DFT results

Calculations on interstitial La in amorphous Pd<sub>80</sub>Si<sub>20</sub> (seeded in the largest open-volume sites and relaxed, site-averaged) with PBEsol on r2SCAN geometries (remark: not checked against measurements; a learned potential made the glass; other atoms move most in some hops) yield a solution energy at the easiest hop's saddle against bulk La of -0.73 eV.

Calculations on interstitial In in amorphous W<sub>50</sub>Si<sub>20</sub>N<sub>30</sub> (seeded in the largest open-volume sites and relaxed, site-averaged) with PBEsol on r2SCAN geometries (remark: the same calculation in r2SCAN missed its lab check; a learned potential made the glass; an estimate, as the glass settled further at some sites; the glass settled further at some sites; other atoms move most in some hops; single hops understate the barrier to diffusion) yield a solution energy at the easiest hop's saddle against bulk In of 2.98 eV.

With r2SCAN meta-GGA, we obtain for interstitial Ta in amorphous Ru<sub>72</sub>B<sub>28</sub> (seeded in the largest open-volume sites and relaxed, site-averaged) (remark: not checked against measurements; a learned potential made the glass; other atoms move most in some hops; some hops end in hardly any well) a solution energy at the easiest hop's saddle against bulk Ta of 1.85 eV.

Calculations on interstitial Nb in amorphous Ta<sub>50</sub>Si<sub>20</sub>N<sub>30</sub> (seeded in the largest open-volume sites and relaxed, site-averaged) with r2SCAN meta-GGA (remark: this method missed its lab check; a learned potential made the glass; an estimate, as the glass settled further at some sites; single hops understate the barrier to diffusion) yield a solution energy at the easiest hop's saddle against bulk Nb of 1.78 eV.

With RPBE on r2SCAN geometries, we obtain for interstitial P in amorphous Cu<sub>50</sub>Ta<sub>50</sub> (seeded in the largest open-volume sites and relaxed, site-averaged) (remark: not checked against measurements; a learned potential made the glass; some hops end in hardly any well; other atoms move most in some hops) a solution energy at the easiest hop's saddle against bulk P of -0.29 eV.